DFT (LDA) predicts that the (100) face of yttrium oxytelluride (Y2O2Te) [I4/mmm] (9.7 Å film) (remark: doubtful: it includes the strain energy of another functional's geometry) has a surface formation energy of 1.45 J m-2.
DFT (PBEsol) predicts that the (010) face of TaNbCN [Pmm2] (11.0 Å film) has a surface formation energy of 1.56 J m-2.
DFT (PBE) gives the (0001) face of C40 tantalum disilicide [P6_422] (4.4 Å film) a surface formation energy of 2.14 J m-2.
DFT (PBE) gives the (100) face of ordered Ge0.5Si0.5O2 [Cmmm] (6.1 Å film) a surface formation energy of 0.73 J m-2.
DFT (LDA) gives the (001) face of rock salt zirconium(IV) carbide (9.4 Å film) (remark: doubtful: it includes the strain energy of another functional's geometry) a surface formation energy of 2.06 J m-2. Experiment gives ZrC (Fm-3m) a mean surface energy of 0.9 J/m².
DFT (PBE) gives the (10-10) face of BiPd [P6_3/mmc] (11.1 Å film) (remark: doubtful: it includes the strain energy of another functional's geometry) a surface formation energy of 0.63 J m-2.
rVV10 predicts that the (11-20) face of hcp rhenium (9.7 Å film) (remark: doubtful: it includes the strain energy of another functional's geometry) has a surface formation energy of 3.43 J m-2.
DFT (PBE) predicts that the (100) face of YSc5N6 [C2/m] (14.6 Å film) has a surface formation energy of 2.73 J m-2.
PET-MAD-S 1.6 (machine-learned potential) gives the (010) face of WNbO4 [Cmmm] (10.6 Å film) a surface formation energy of 1.55 J m-2.
PET-MAD-S 1.6 (machine-learned potential) gives the (110) face of Heusler LiAg2Sn [Fm-3m] (9.3 Å film) a surface formation energy of 0.65 J m-2.
DFT (PBEsol) gives the (11-20) face of aluminium monoxycarbide (Al2CO) [P-6m2] (3.5 Å film) a surface formation energy of 1.25 J m-2.
DFT (PBE) gives the (110) face of half-Heusler TiPtGe [F-43m] (10.5 Å film) (remark: doubtful: it includes the strain energy of another functional's geometry) a surface formation energy of 1.94 J m-2.
DFT (PBEsol) predicts that the (110) face of zircon (ZrSiO4) (9.4 Å film) has a surface formation energy of 1.28 J m-2.
rSCAN gives the (11-20) face of BeZn2S3 [P3m1] (7.3 Å film) (remark: doubtful: it includes the strain energy of another functional's geometry) a surface formation energy of 0.49 J m-2.
DFT (PBEsol) gives the (11-20) face of SrCuSb [P6_3/mmc] (8.9 Å film) a surface formation energy of 0.88 J m-2.
r2SCAN+rVV10 predicts that the (010) face of ordered Hf0.5Ti0.5N [Pmmn] (8.7 Å film) (remark: doubtful: it includes the strain energy of another functional's geometry) has a surface formation energy of 1.95 J m-2.
DFT (PBE) gives the (11-20) face of TaSi3C4 [P3m1] (7.8 Å film) (remark: doubtful: it includes the strain energy of another functional's geometry) a surface formation energy of 2.16 J m-2.
DFT (PBE) predicts that the (110) face of B2 IrAl [Pm-3m] (8.5 Å film) (remark: doubtful: it includes the strain energy of another functional's geometry) has a surface formation energy of 1.84 J m-2.
MACE-MPA-0 (machine-learned potential) predicts that the (010) face of In2GaPAs2 [Imm2] (6.2 Å film) has a surface formation energy of 0.53 J m-2.
DFT (LDA) predicts that the (0001) surface of Mg3Sn [P63/mmc] (5.1 Å film) has a surface formation energy of 0.63 J m-2.
PET-OMAD-S (machine-learned potential) predicts that the (100) face of TaV [Cmmm] (4.8 Å film) has a surface formation energy of 2.59 J m-2.
PET-OMat-S (machine-learned potential) gives the (100) face of epsilon-Au3In (9.4 Å film) a surface formation energy of 0.56 J m-2.
DFT (r2SCAN) gives the (11-20) face of SnCdSeTe [R3m] (6.4 Å film) (remark: doubtful: it includes the strain energy of another functional's geometry) a surface formation energy of 0.17 J m-2.
DFT (r2SCAN) gives the (001) surface of NaBH4 [P42/nmc] (11.6 Å film) (remark: doubtful: it includes the strain energy of another functional's geometry) a surface formation energy of 0.18 J m-2.
DFT (PBE) gives the (11-20) surface of MoP [P-6m2] (9.6 Å film) (remark: doubtful: it includes the strain energy of another functional's geometry) a surface formation energy of 2.46 J m-2.
DFT (r2SCAN) predicts that the (11-20) face of CuPt-ordered GaP0.5As0.5 (6.0 Å film) has a surface formation energy of 0.84 J m-2.
vdW-DF-C09 gives the (100) face of ordered Hf0.5Zr0.5O2 [I-4m2] (4.0 Å film) (remark: doubtful: it includes the strain energy of another functional's geometry) a surface formation energy of 1.10 J m-2.
PBE+D3+U gives the (100) face of Zn3O2S [Imm2] (6.9 Å film) (remark: doubtful: it includes the strain energy of another functional's geometry) a surface formation energy of 0.82 J m-2.
DFT (PBEsol) gives the (110) face of Ti4CN3 [P4/mmm] (10.6 Å film) a surface formation energy of 1.59 J m-2.
MACE-MPA-0 (machine-learned potential) gives the (010) face of ordered NiGe0.5Si0.5 [P2_1/m] (8.4 Å film) a surface formation energy of 1.56 J m-2.
MEAM (force field) predicts that the (110) face of L10 CoNi (8.6 Å film) has a surface formation energy of 1.97 J m-2.
SevenNet-l3i5 (machine-learned potential) predicts that the (0001) surface of ScInO3 [R-3] (14.3 Å film) has a surface formation energy of 1.00 J m-2.